First-principles data

Formula & Symmetry & Theory & Result \\
\hline
Nb2MnRh5 & Pbam & r2SCAN & formation energy from the elements -0.54 eV/atom \\
HfAt2O7 & Cmcm & r2SCAN & formation energy from the elements -1.35 eV/atom \\
La2PdGa7 & P4mm & r2SCAN & minimum Pd–Ga interatomic distance 2.47 Å; distance between nearest gallium atoms 2.48 Å; minimum La–Ga interatomic distance 3.27 Å \\
Y3Nb2Al9 & Immm & r2SCAN & wavelength of the dip in R(λ) 400 nm; minimum reflectance of the dip 47 % \\
monoclinic BiCl$_{6}$CuRb & C2 & r2SCAN+U+rVV10 & cell volume per atom 30.6 Å³/atom \\
rhombohedral AsBa$_{8}$Br$_{4}$Sb$_{3}$ & R$\bar{3}$m & r2SCAN+rVV10 & minimum Ba–As interatomic distance 3.29 Å; minimum Ba–Sb interatomic distance 3.38 Å; minimum Ba–Br interatomic distance 3.50 Å \\
rhombohedral CaO$_{6}$Rb$_{2}$Se$_{2}$ & R$\bar{3}$m & r2SCAN & computed VBM–CBM gap 4.93 eV \\
triclinic AgBr$_{5}$Mn & P1 & r2SCAN+U+rVV10 & effective mass of holes at an angle of 6° to [110] 4.3 m_e; m$_{h}$* (14° from c*) 9.5 m_e; effective mass of holes at an angle of 14° to [1$\bar{1}$0] 18 m_e \\
triclinic C$_{19}$H$_{17}$NS$_{2}$ & P$\bar{1}$ & r2SCAN+rVV10 & n(C 2p) per atom summed over filled states 2.8; occupied C 2p band center relative to the valence band maximum -4.98 eV; n(H 1s) per atom summed over filled states 0.7; occupied H 1s band center relative to the valence band maximum -5.97 eV; n(N 2p) per atom summed over filled states 3.6; occupied N 2p band center relative to the valence band maximum -3.66 eV \\
Zr3SnCN & P-3m1 & r2SCAN & shear modulus of elasticity 105 GPa; E 261 GPa; Poisson ratio 0.24; density ρ 7.28 g/cm³; bulk modulus (K) 168 GPa; Ranganathan–Ostoja-Starzewski anisotropy index 0.02 \\
monoclinic Cr$_{2}$S$_{4}$V & C2/m & r2SCAN & bulk modulus divided by modulus of rigidity 1.39; v$_{l}$ 6.27 km s⁻¹; S-wave velocity V$_{S}$ 3.80 km s⁻¹; mean sound velocity v$_{m}$ 4.20 km s⁻¹; Debye temperature 488 K; minimum lattice thermal conductivity κ$_{min}$ 1.2 W/m·K \\
orthorhombic As$_{2}$Sc$_{3}$ & Pnma & r2SCAN & mean imaginary part of the interband dielectric function from 800 to 2500 nm 23 \\